Computed values

DFT-PBEsol gives MgZn3Sn4As8 (P1, No. 1) (remark: without LO-TO splitting) an ω_max(Γ) of 301 1/cm.
DFT (r2SCAN) predicts that In3AlNSb3 (Cm, No. 8) has a calculated band gap of 0.0 eV.
DFT (r2SCAN) gives YPt6B2 (P6/mmm, No. 191) a phonon-induced electrical resistivity parallel to the basal plane at 300 K of 9.220 μΩ cm, a ρ_ph(300 K) along c of 6.814 μΩ cm, an electron-phonon coupling parameter of 0.227 and an electronic mean free path at T = 300 K of 17.50 nm.
HSEsol+SOC gives NbPd6Sn (P4/mmm, No. 123) an electronic density of states near the Fermi level (within about 0.2 eV) of 0.422 states/eV per atom.
DFT-PBEsol predicts that MgScRh4 (F-43m, No. 216) has a bulk elastic modulus of 183 GPa.
DFT (r2SCAN) gives MgBeSn2P2As2 (P1, No. 1) a lattice constant a of 5.708 Å, a cell parameter along the b axis of 5.713 Å, a unit cell dimension c of 7.021 Å, a theoretical density of 4.257 g/cm3, an avg. NN distance r_NN of 2.352 Å and an average distance from Sn to its 4 nearest neighbors of 2.578 Å.
DFT (r2SCAN) predicts that Ti3WAl4 (C2, No. 5) has an electronic density of states near the Fermi level (within about 0.2 eV) of 0.758 states/eV per atom.
r2SCAN+rVV10 gives Pb2SBr2 (R-3m, No. 166) a formation energy from the elements of -1.0 eV/atom.